[transition-state theory on HSE06-D3(BJ)//r2SCAN+rVV10] amorphous SiO2 with 4.1 OH/nm², (benzene)(1,3-cyclohexadiene)ruthenium adsorbed on a full inhibitor layer of (dimethylamino)trimethylsilane (bound by SiMe3(NMe2) + H* → SiC3H9* + C2H7N; 2.8 per nm²), less one molecule per cell,, A = 1.45 nm², P = 10 Pa (remark: not checked against measurements; one patch of a glass that a learned potential made; the slab has a lower form; with estimated vibrations): lg θ_eq for molecular adsorption at 250 °C, with no reactions considered = -7.7